Calculated properties

RhPt5 in Cmmm, (100) surface, 9.7 Å film by HSE12 → calculated band gap 0.00 eV
MgS₂SeZn₂(100) slab in Imm2, no. 44, film thickness 7.8 Å by DFT-r2SCAN → electron affinity 3.27 eV